Computed values

DD-PBE0 gives O-site vacancy in an amorphous InGaZnO4 model cooled at 3 K/ps (168-atom supercell, sample 4) (remark: a learned potential made the glass; not checked against measurements) an E_CBM − ε(+2/0), each charge state in its own ground-state site of -0.10 eV.